r2SCAN gives orthorhombic Ca2GeO4 in Imma a lattice thermal conductivity in its best direction at 300 K by the Boltzmann equation in r2SCAN of 9.11 W/(m K) and a rise in the lattice thermal conductivity in r2SCAN at 300 K with one isotope of each element of 0.86 %. r2SCAN gives orthorhombic CrUO4 in Pbcn a net magnetic moment of 0.67 μB per atom. HSE06+D3 gives rhombohedral CNI in R3m a volume of 25.1 Å³ per atom. HSE06 gives monoclinic SrCaCoN2 in C2/m a calculated band gap of 1.81 eV.